DFT results

TlPdAuCl6 (Cm) | r2SCAN+rVV10 | formation energy from the elements: -0.69 eV/atom
SrAu3Al4 (No. 123) | r2SCAN | formation energy from the elements: -0.62 eV/atom
K2Na2Sm4Ta2O13 (No. 15) | r2SCAN | formation energy from the elements: -3.16 eV/atom
AgMgAlCl6 (P-31c) | r2SCAN | formation energy from the elements: -1.65 eV/atom
NiV2S4 (No. 227) | r2SCAN | formation energy from the elements: -0.99 eV/atom
Ce3ONS2 (C2/m) | r2SCAN | formation energy from the elements: -2.58 eV/atom
ordered Mn3Ga0.5Al0.5 (No. 123) | r2SCAN | formation energy from the elements: -0.14 eV/atom
CsZnCrTe3 (P21/m) | r2SCAN+rVV10 | formation energy from the elements: -0.72 eV/atom
Sc4InAlN2 (P-6m2) | r2SCAN | formation energy from the elements: -1.28 eV/atom
Y6Zn2Sn (No. 71) | r2SCAN | formation energy from the elements: -0.38 eV/atom
Rb2UCl5F (No. 8) | r2SCAN+U | formation energy from the elements: -2.45 eV/atom
KEu(NH2)3 (No. 14) | r2SCAN | formation energy from the elements: -0.55 eV/atom
TaV3C (Pnma) | r2SCAN | formation energy from the elements: -0.37 eV/atom
Mg2Rh12As7 (No. 174) | r2SCAN | formation energy from the elements: -0.55 eV/atom
TaVMn2 (No. 123) | r2SCAN | formation energy from the elements: -0.09 eV/atom
Sb10Se3 (No. 166) | r2SCAN+rVV10 | formation energy from the elements: -0.09 eV/atom
Ba5Sr2Zn (No. 55) | r2SCAN | formation energy from the elements: -0.03 eV/atom
Ba2BN2Cl (No. 214) | r2SCAN | formation energy from the elements: -1.67 eV/atom
Y6GeTe3Se2 (No. 12) | r2SCAN+rVV10 | formation energy from the elements: -1.73 eV/atom
S4At2O15 (P1) | r2SCAN+rVV10 | formation energy from the elements: -1.08 eV/atom
C14H10ClNO2 (No. 9) | r2SCAN+rVV10 | formation energy from the elements: -0.15 eV/atom
Zn2(O2)F4 (No. 8) | r2SCAN+rVV10 | formation energy from the elements: -1.91 eV/atom
ScCrAs2 (No. 166) | r2SCAN | formation energy from the elements: -0.94 eV/atom
NaY2TaO6 (R3) | r2SCAN | formation energy from the elements: -3.35 eV/atom
YRuSn3 (No. 107) | r2SCAN | formation energy from the elements: -0.32 eV/atom
VGa3 (No. 139) | r2SCAN | formation energy from the elements: -0.19 eV/atom
Li2MnV2S6 (No. 12) | r2SCAN | formation energy from the elements: -1.20 eV/atom
VW5Cr4 (No. 123) | r2SCAN | formation energy from the elements: 0.09 eV/atom
C28H32NiP2S2 (P-1) | r2SCAN+rVV10 | formation energy from the elements: -0.06 eV/atom
CsEu(CO3)2 (No. 15) | r2SCAN | formation energy from the elements: -2.13 eV/atom
TiVGa2 (P4/mmm) | r2SCAN | formation energy from the elements: -0.42 eV/atom
DyTm5N6 (No. 12) | r2SCAN | formation energy from the elements: -2.11 eV/atom